Calculated properties

tetragonal SrWO4 was studied in r2SCAN+U, where its cell volume per atom equals 15 Å³ per atom.
Within r²SCAN, rhombohedral Lu2SiI2 (space group R-3m, rhombohedral) is found to have a cell volume per atom of 32 Å³ per atom.